Relaxed structures from a DFT study of Sb on Si's site at the Frank partial of vacancy type in Si (Fd-3m)

They can include metastable forms and reference structures, such as a clean host or a free molecule. Learned potentials proposed many of the starting structures, and made any amorphous part.

The defect in the dipole's cell (SbSi615, charge -1), relaxed in r2SCAN:
616
Lattice="21.269 -20.057 -2.2998 19.0102 20.057 1.6686 0 0 15.3992" pbc="T T T"
Si 31.869 -7.041 -0.557
Si 34.037 -6.027 -0.591
Si 34.061 -3.632 -0.617
Sb 29.498 -3.054 -0.591
Si 36.292 -2.773 -0.625
Si 22.988 -13.409 -0.362
Si 23.013 -11.065 -0.365
Si 29.712 -10.607 -0.446
Si 25.233 -10.217 -0.393
Si 25.256 -7.875 -0.391
Si 20.744 -7.301 -0.356
Si 27.436 -6.929 -0.427
Si 27.335 -4.608 -0.394
Si 22.936 -4.222 -0.358
Si 18.599 -1.136 -0.365
Si 18.442 -17.274 -0.342
Si 20.712 -16.53 -0.349
Si 20.736 -14.184 -0.342
Si 16.193 -13.309 -0.305
Si 16.205 -10.95 -0.296
Si 18.486 -10.337 -0.33
Si 18.503 -8.019 -0.336
Si 14.019 -6.879 -0.294
Si 20.733 -4.993 -0.35
Si 14.036 -4.545 -0.329
Si 16.342 -4.168 -0.343
Si 22.768 -1.941 -0.29
Si 11.76 -9.713 -0.198
Si 11.729 -7.326 -0.166
Si 24.879 -1.12 -0.221
Si 7.358 -6.056 -0.086
Si 24.829 1.146 -0.116
Si 7.393 -3.639 -0.044
Si 9.661 -2.888 -0.048
Si 2.822 -0.388 0.04
Si 27.102 1.399 0.043
Si 7.311 0.433 0.129
Si 9.546 -0.352 0.241
Si 30.777 0.451 1.102
Si 32.992 -0.399 1.188
Si 32.948 -2.834 1.312
Si 13.18 -1.366 1.277
Si 39.708 -0.38 1.3
Si 37.465 0.401 1.275
Si 30.721 -6.339 1.374
Si 30.822 -3.937 1.444
Si 15.458 -1.135 1.435
Si 30.64 2.959 1.387
Si 32.906 3.686 1.366
Si 32.93 6.095 1.404
Si 26.364 -13.276 1.538
Si 26.395 -10.906 1.526
Si 28.572 -9.905 1.489
Si 28.62 -7.525 1.486
Si 24.124 -7.16 1.544
Si 15.426 1.131 1.532
Si 28.553 7.356 1.481
Si 28.522 9.742 1.514
Si 21.862 -17.292 1.574
Si 24.118 -16.5 1.568
Si 17.322 -14.118 1.612
Si 24.139 -14.141 1.56
Si 19.598 -13.424 1.588
Si 19.624 -11.086 1.591
Si 21.877 -10.327 1.566
Si 15.11 -10.091 1.638
Si 21.897 -7.994 1.567
Si 15.109 -7.747 1.626
Si 17.399 -7.241 1.592
Si 17.419 -4.943 1.583
Si 24.102 -4.832 1.571
Si 19.639 -4.228 1.579
Si 26.281 -3.888 1.563
Si 12.966 -3.654 1.595
Si 19.615 -1.921 1.569
Si 21.76 -1.154 1.631
Si 17.534 1.952 1.607
Si 26.252 4.572 1.647
Si 26.264 6.906 1.612
Si 21.796 10.356 1.648
Si 24.078 10.977 1.613
Si 24.093 13.338 1.622
Si 12.836 -10.64 1.71
Si 26.078 -1.589 1.708
Si 21.695 1.147 1.684
Si 17.351 4.231 1.679
Si 23.947 4.183 1.661
Si 12.763 4.429 1.739
Si 19.554 5.005 1.67
Si 19.541 7.313 1.676
Si 14.978 7.817 1.714
Si 21.781 8.037 1.654
Si 15.01 10.177 1.714
Si 17.241 11.047 1.684
Si 17.276 13.4 1.68
Si 19.533 14.185 1.66
Si 19.566 16.535 1.665
Si 21.838 17.286 1.658
Si 8.414 -7 1.822
Si 10.658 -6.37 1.784
Si 10.662 -3.952 1.834
Si 23.836 1.912 1.789
Si 12.787 6.808 1.753
Si 10.549 10.612 1.766
Si 3.977 -3.557 1.908
Si 6.247 -2.808 1.897
Si 3.993 2.79 1.942
Si 10.687 3.145 1.931
Si 6.225 3.649 1.934
Si 6.236 6.04 1.909
Si 8.408 7.048 1.877
Si 6.195 -0.396 2.028
Si 27.684 0.129 2.015
Si 3.959 0.399 1.978
Si 10.564 0.679 2.223
Si 29.731 -0.65 2.922
Si 12.604 -0.118 3.144
Si 34.099 0.422 3.142
Si 34.067 -3.636 3.241
Si 36.296 -2.777 3.229
Si 36.331 -0.384 3.19
Si 31.861 -7.055 3.3
Si 34.031 -6.032 3.259
Si 29.596 -3.123 3.267
Si 34.042 2.834 3.271
Si 36.309 3.576 3.26
Si 29.623 3.999 3.341
Si 31.868 7.03 3.346
Si 29.711 -10.614 3.406
Si 27.488 -6.808 3.417
Si 27.527 -4.428 3.437
Si 16.456 -1.898 3.381
Si 29.621 6.411 3.388
Si 18.446 -17.271 3.509
Si 20.717 -16.524 3.502
Si 20.744 -14.174 3.508
Si 22.999 -13.391 3.488
Si 16.186 -13.318 3.545
Si 23.032 -11.04 3.485
Si 18.482 -10.342 3.521
Si 25.261 -10.174 3.455
Si 18.498 -8.024 3.515
Si 25.299 -7.814 3.459
Si 20.738 -7.304 3.496
Si 20.722 -4.997 3.506
Si 14.036 -4.545 3.521
Si 16.342 -4.168 3.507
Si 22.921 -4.227 3.505
Si 18.6 -1.136 3.485
Si 18.539 1.165 3.536
Si 14.217 1.589 3.451
Si 25.174 7.772 3.542
Si 25.171 10.116 3.53
Si 27.444 10.67 3.458
Si 16.2 -10.956 3.554
Si 14.019 -6.879 3.556
Si 22.762 -1.944 3.562
Si 24.873 -1.126 3.633
Si 20.682 1.933 3.6
Si 27.322 3.673 3.57
Si 13.964 3.875 3.638
Si 20.649 4.24 3.591
Si 16.155 4.826 3.614
Si 22.868 4.958 3.585
Si 16.147 7.154 3.63
Si 22.885 7.257 3.576
Si 18.377 7.997 3.605
Si 18.395 10.33 3.604
Si 13.866 10.899 3.643
Si 20.65 11.096 3.578
Si 13.903 13.278 3.633
Si 20.679 13.435 3.58
Si 16.132 14.144 3.609
Si 22.957 14.137 3.555
Si 16.161 16.507 3.601
Si 18.418 17.3 3.593
Si 11.759 -9.712 3.653
Si 11.729 -7.325 3.685
Si 24.836 1.142 3.73
Si 11.65 7.504 3.69
Si 11.689 9.894 3.685
Si 7.358 -6.055 3.763
Si 7.392 -3.639 3.804
Si 9.661 -2.888 3.8
Si 9.54 3.89 3.85
Si 9.551 6.318 3.8
Si 2.821 -0.388 3.89
Si 0.577 0.389 3.865
Si 27.114 1.381 3.883
Si 7.362 2.866 3.862
Si 7.311 0.433 3.978
Si 9.546 -0.351 4.09
Si 30.74 0.375 4.915
Si 32.975 -0.413 5.034
Si 13.181 -1.366 5.127
Si 37.468 0.402 5.126
Si 30.719 -6.31 5.22
Si 30.747 -3.879 5.184
Si 32.92 -2.848 5.156
Si 39.71 -0.38 5.151
Si 30.625 2.914 5.21
Si 32.893 3.664 5.211
Si 28.575 -9.888 5.335
Si 28.623 -7.5 5.331
Si 15.46 -1.134 5.285
Si 32.922 6.081 5.253
Si 28.551 7.362 5.336
Si 21.866 -17.29 5.423
Si 24.122 -16.496 5.417
Si 24.143 -14.134 5.41
Si 19.599 -13.422 5.437
Si 26.368 -13.267 5.387
Si 19.627 -11.083 5.44
Si 26.4 -10.893 5.376
Si 21.883 -10.32 5.414
Si 21.905 -7.987 5.414
Si 17.398 -7.241 5.443
Si 24.135 -7.147 5.391
Si 17.416 -4.943 5.435
Si 24.135 -4.819 5.409
Si 19.635 -4.228 5.433
Si 26.328 -3.867 5.387
Si 12.965 -3.653 5.444
Si 19.612 -1.921 5.42
Si 15.425 1.131 5.381
Si 28.519 9.746 5.368
Si 17.322 -14.119 5.461
Si 15.109 -10.092 5.487
Si 15.108 -7.748 5.475
Si 21.757 -1.154 5.484
Si 21.697 1.147 5.533
Si 17.533 1.952 5.457
Si 17.351 4.231 5.529
Si 23.946 4.182 5.51
Si 26.25 4.567 5.493
Si 19.554 5.005 5.52
Si 26.264 6.902 5.46
Si 19.541 7.313 5.525
Si 21.781 8.036 5.504
Si 21.796 10.355 5.497
Si 17.242 11.046 5.533
Si 24.078 10.977 5.463
Si 24.093 13.338 5.472
Si 17.276 13.399 5.53
Si 19.533 14.185 5.51
Si 19.566 16.535 5.516
Si 21.838 17.286 5.508
Si 12.835 -10.643 5.559
Si 10.657 -6.368 5.634
Si 26.082 -1.578 5.565
Si 23.84 1.91 5.635
Si 12.764 4.43 5.588
Si 12.789 6.809 5.601
Si 14.979 7.816 5.562
Si 15.011 10.177 5.562
Si 10.549 10.598 5.62
Si 8.412 -6.995 5.672
Si 10.661 -3.951 5.684
Si 6.248 -2.808 5.747
Si 8.409 7.044 5.728
Si 3.979 -3.558 5.757
Si 3.96 0.399 5.827
Si 3.993 2.789 5.792
Si 10.687 3.146 5.781
Si 6.226 3.648 5.784
Si 6.236 6.038 5.76
Si 6.197 -0.396 5.878
Si 27.69 0.136 5.868
Si 10.563 0.679 6.073
Si 29.729 -0.663 6.784
Si 36.327 -0.386 7.036
Si 12.603 -0.117 6.994
Si 34.092 0.416 6.984
Si 31.86 -7.041 7.145
Si 34.034 -6.033 7.109
Si 34.056 -3.637 7.083
Si 29.594 -3.131 7.089
Si 36.29 -2.779 7.075
Si 34.037 2.83 7.118
Si 36.306 3.576 7.108
Si 16.457 -1.898 7.232
Si 29.625 3.978 7.179
Si 29.624 6.398 7.23
Si 31.868 7.026 7.194
Si 20.719 -16.522 7.349
Si 23 -13.389 7.338
Si 23.033 -11.038 7.335
Si 29.714 -10.6 7.254
Si 25.261 -10.171 7.306
Si 25.3 -7.812 7.307
Si 20.744 -7.3 7.344
Si 27.486 -6.805 7.269
Si 27.526 -4.427 7.287
Si 22.942 -4.221 7.343
Si 18.602 -1.136 7.338
Si 14.217 1.589 7.301
Si 27.442 10.676 7.307
Si 18.448 -17.271 7.355
Si 20.746 -14.173 7.357
Si 16.188 -13.316 7.394
Si 16.202 -10.954 7.403
Si 18.485 -10.339 7.37
Si 18.502 -8.02 7.364
Si 14.018 -6.878 7.405
Si 20.738 -4.993 7.35
Si 14.033 -4.545 7.371
Si 16.338 -4.167 7.357
Si 22.765 -1.94 7.413
Si 18.539 1.165 7.385
Si 20.683 1.933 7.448
Si 27.321 3.678 7.419
Si 20.649 4.24 7.441
Si 22.868 4.956 7.436
Si 22.884 7.256 7.426
Si 25.173 7.771 7.389
Si 25.17 10.116 7.379
Si 20.651 11.096 7.428
Si 20.68 13.435 7.43
Si 22.958 14.137 7.405
Si 18.42 17.3 7.445
Si 11.759 -9.712 7.5
Si 11.729 -7.325 7.533
Si 24.875 -1.12 7.487
Si 13.964 3.875 7.489
Si 16.155 4.826 7.464
Si 16.147 7.154 7.48
Si 11.655 7.501 7.542
Si 18.377 7.997 7.455
Si 11.693 9.889 7.537
Si 18.395 10.33 7.454
Si 13.87 10.897 7.494
Si 13.903 13.275 7.481
Si 16.132 14.142 7.458
Si 16.165 16.505 7.452
Si 7.357 -6.055 7.614
Si 24.836 1.147 7.581
Si 7.392 -3.639 7.656
Si 9.661 -2.888 7.651
Si 2.825 -0.388 7.74
Si 0.581 0.391 7.714
Si 27.113 1.389 7.732
Si 7.363 2.867 7.712
Si 9.542 3.89 7.701
Si 9.554 6.319 7.652
Si 7.312 0.433 7.829
Si 9.547 -0.352 7.94
Si 30.748 0.376 8.761
Si 32.984 -0.412 8.884
Si 30.747 -3.875 9.011
Si 32.924 -2.845 9.004
Si 13.18 -1.366 8.976
Si 39.713 -0.38 8.997
Si 37.472 0.403 8.968
Si 30.718 -6.306 9.071
Si 15.458 -1.134 9.134
Si 30.627 2.918 9.062
Si 32.894 3.667 9.059
Si 32.923 6.084 9.102
Si 26.368 -13.267 9.237
Si 26.4 -10.892 9.226
Si 28.575 -9.886 9.187
Si 28.623 -7.498 9.182
Si 24.137 -7.145 9.24
Si 26.332 -3.864 9.237
Si 15.426 1.131 9.231
Si 28.55 7.363 9.176
Si 28.519 9.747 9.211
Si 21.865 -17.289 9.273
Si 24.121 -16.496 9.267
Si 17.326 -14.114 9.309
Si 24.143 -14.134 9.26
Si 19.602 -13.419 9.286
Si 19.629 -11.08 9.289
Si 21.884 -10.318 9.264
Si 15.111 -10.09 9.336
Si 21.907 -7.985 9.264
Si 15.109 -7.746 9.324
Si 17.399 -7.24 9.291
Si 17.419 -4.942 9.281
Si 24.138 -4.816 9.258
Si 19.638 -4.227 9.275
Si 12.965 -3.653 9.295
Si 19.619 -1.921 9.273
Si 21.765 -1.154 9.339
Si 17.534 1.952 9.306
Si 26.25 4.573 9.342
Si 26.263 6.907 9.308
Si 21.796 10.355 9.347
Si 24.078 10.976 9.312
Si 24.093 13.338 9.322
Si 12.837 -10.639 9.407
Si 26.087 -1.575 9.417
Si 21.695 1.147 9.382
Si 17.351 4.232 9.379
Si 23.946 4.181 9.362
Si 12.764 4.427 9.439
Si 19.554 5.005 9.37
Si 19.541 7.313 9.375
Si 14.979 7.816 9.414
Si 21.781 8.036 9.354
Si 15.011 10.177 9.414
Si 17.242 11.045 9.384
Si 17.275 13.398 9.38
Si 19.533 14.184 9.36
Si 19.569 16.534 9.365
Si 21.841 17.286 9.358
Si 8.413 -6.999 9.522
Si 10.658 -6.37 9.484
Si 10.661 -3.952 9.534
Si 23.838 1.909 9.485
Si 12.789 6.806 9.454
Si 10.556 10.61 9.468
Si 3.979 -3.558 9.608
Si 6.248 -2.807 9.598
Si 3.995 2.793 9.642
Si 10.688 3.144 9.632
Si 6.229 3.653 9.634
Si 6.24 6.046 9.609
Si 8.413 7.053 9.578
Si 6.197 -0.396 9.728
Si 27.691 0.146 9.717
Si 3.961 0.401 9.677
Si 10.564 0.678 9.923
Si 29.734 -0.64 10.633
Si 12.604 -0.118 10.844
Si 34.114 0.424 10.823
Si 34.067 -3.633 10.927
Si 29.597 -3.114 10.916
Si 36.298 -2.775 10.919
Si 36.341 -0.383 10.882
Si 31.857 -7.044 10.994
Si 34.03 -6.029 10.963
Si 34.048 2.836 10.961
Si 36.314 3.58 10.955
Si 29.623 4.006 11.014
Si 31.868 7.032 11.042
Si 29.711 -10.611 11.104
Si 27.489 -6.805 11.122
Si 27.531 -4.425 11.138
Si 16.455 -1.898 11.08
Si 29.619 6.417 11.075
Si 18.446 -17.268 11.207
Si 20.717 -16.522 11.2
Si 20.745 -14.173 11.207
Si 23 -13.39 11.188
Si 16.194 -13.308 11.242
Si 23.033 -11.038 11.184
Si 18.486 -10.337 11.219
Si 25.261 -10.172 11.157
Si 18.502 -8.019 11.212
Si 25.3 -7.812 11.157
Si 20.742 -7.301 11.192
Si 20.728 -4.993 11.196
Si 14.036 -4.545 11.22
Si 16.343 -4.167 11.206
Si 22.929 -4.224 11.185
Si 18.599 -1.135 11.185
Si 18.54 1.165 11.236
Si 14.217 1.588 11.152
Si 25.174 7.772 11.241
Si 25.17 10.116 11.229
Si 27.444 10.671 11.157
Si 16.205 -10.949 11.252
Si 14.02 -6.879 11.255
Si 22.778 -1.941 11.268
Si 20.684 1.934 11.299
Si 27.322 3.692 11.268
Si 13.965 3.874 11.34
Si 20.649 4.241 11.291
Si 16.155 4.826 11.315
Si 22.868 4.958 11.285
Si 16.148 7.154 11.331
Si 22.885 7.257 11.275
Si 18.377 7.996 11.305
Si 18.395 10.33 11.304
Si 13.869 10.898 11.346
Si 20.651 11.096 11.278
Si 13.901 13.276 11.335
Si 20.68 13.435 11.28
Si 16.132 14.142 11.308
Si 22.958 14.136 11.255
Si 16.166 16.505 11.296
Si 18.421 17.3 11.291
Si 11.76 -9.712 11.351
Si 11.73 -7.325 11.384
Si 24.895 -1.127 11.35
Si 24.831 1.142 11.432
Si 11.654 7.502 11.392
Si 11.691 9.893 11.388
Si 7.358 -6.056 11.463
Si 7.393 -3.64 11.505
Si 9.661 -2.888 11.501
Si 9.541 3.89 11.55
Si 9.553 6.319 11.501
Si 2.823 -0.387 11.589
Si 0.578 0.392 11.564
Si 27.103 1.406 11.575
Si 7.363 2.867 11.562
Si 7.311 0.433 11.678
Si 9.547 -0.351 11.791
Si 30.806 0.479 12.542
Si 33.002 -0.39 12.723
Si 30.818 -3.91 12.764
Si 32.946 -2.828 12.847
Si 13.18 -1.366 12.826
Si 39.711 -0.379 12.849
Si 37.47 0.405 12.823
Si 30.714 -6.322 12.924
Si 30.649 2.966 12.882
Si 32.915 3.686 12.904
Si 28.568 -9.902 13.034
Si 28.618 -7.522 13.03
Si 15.458 -1.135 12.984
Si 32.932 6.096 12.951
Si 28.552 7.36 13.032
Si 21.862 -17.292 13.123
Si 24.118 -16.5 13.116
Si 24.138 -14.141 13.109
Si 19.599 -13.422 13.136
Si 26.363 -13.276 13.086
Si 19.626 -11.084 13.138
Si 26.394 -10.906 13.076
Si 21.879 -10.325 13.113
Si 21.901 -7.991 13.112
Si 17.4 -7.24 13.141
Si 24.129 -7.156 13.088
Si 17.42 -4.942 13.132
Si 24.116 -4.825 13.1
Si 19.639 -4.227 13.127
Si 26.301 -3.881 13.075
Si 12.966 -3.654 13.144
Si 19.614 -1.921 13.119
Si 15.426 1.131 13.082
Si 28.521 9.745 13.066
Si 17.323 -14.116 13.16
Si 15.111 -10.09 13.186
Si 15.109 -7.747 13.174
Si 21.759 -1.153 13.182
Si 21.697 1.148 13.233
Si 17.534 1.952 13.156
Si 17.351 4.231 13.229
Si 23.947 4.185 13.211
Si 26.252 4.573 13.196
Si 19.553 5.005 13.22
Si 26.264 6.906 13.161
Si 19.541 7.313 13.225
Si 21.782 8.036 13.204
Si 21.796 10.355 13.197
Si 17.243 11.046 13.234
Si 24.078 10.976 13.163
Si 24.094 13.338 13.172
Si 17.277 13.399 13.23
Si 19.534 14.185 13.209
Si 19.567 16.535 13.215
Si 21.839 17.287 13.208
Si 12.837 -10.64 13.258
Si 10.658 -6.369 13.334
Si 26.123 -1.58 13.28
Si 23.839 1.914 13.336
Si 12.764 4.43 13.289
Si 12.79 6.809 13.305
Si 14.98 7.817 13.264
Si 15.012 10.177 13.265
Si 10.548 10.606 13.318
Si 8.413 -6.998 13.372
Si 10.662 -3.951 13.384
Si 6.248 -2.808 13.447
Si 8.409 7.046 13.427
Si 3.978 -3.557 13.457
Si 3.959 0.399 13.527
Si 3.993 2.79 13.491
Si 10.687 3.146 13.482
Si 6.226 3.649 13.483
Si 6.236 6.039 13.459
Si 6.196 -0.396 13.577
Si 27.692 0.19 13.558
Si 10.563 0.679 13.773
Si 29.798 -0.378 14.447
Si 36.332 -0.382 14.735
Si 12.603 -0.118 14.693
Si 34.101 0.429 14.685
Si 34.038 2.843 14.82
Si 36.308 3.578 14.808
Si 16.456 -1.898 14.93
Si 29.633 3.982 14.879
Si 29.626 6.399 14.929
Si 31.871 7.03 14.894
Si 14.217 1.588 15.001
Si 27.444 10.672 15.008
Si 18.54 1.165 15.085
Si 20.683 1.933 15.149
Si 27.326 3.685 15.124
Si 20.649 4.24 15.141
Si 22.868 4.958 15.135
Si 22.885 7.257 15.126
Si 25.174 7.771 15.092
Si 25.171 10.116 15.08
Si 20.651 11.096 15.128
Si 20.68 13.435 15.13
Si 22.958 14.137 15.105
Si 16.162 16.508 15.148
Si 18.419 17.301 15.142
Si 13.964 3.875 15.189
Si 16.155 4.826 15.164
Si 16.148 7.154 15.181
Si 11.65 7.504 15.241
Si 18.377 7.997 15.155
Si 11.69 9.894 15.236
Si 18.395 10.33 15.154
Si 13.868 10.9 15.195
Si 13.904 13.278 15.181
Si 16.132 14.144 15.157
Si 0.577 0.389 15.415
Si 7.362 2.866 15.412
Si 9.54 3.891 15.4
Si 9.552 6.319 15.351
